Simulation summary

Q: What does HSE06 give for the (110) surface of GaGe2Bi in I-42d (4.2 Å film)?
A: The density of states within about 0.2 eV of the Fermi energy is 0.219 states/eV per atom.